Simulation summary

| Crystal | System | Functional | Remark | Core-level Cl 2p3/2 binding-energy shift (relative to Cl bonded to Si in gaseous Si2Cl6) [eV] |
|---|---|---|---|---|
| pristine monoclinic HfO2(-111) | Cl atom (in Cl2Si; bonded to Si) of the adsorbed product of the step SiCl3* → SiCl2* + Cl* (earlier: Si2Cl6 dissociates at its bond to SiCl3; SiCl3 = trichlorosilyl), coverage 0.76 per nm² | PBEsol ΔSCF on r2SCAN+rVV10 geometries | not checked against measurements; the product may have lower forms | -1.13 |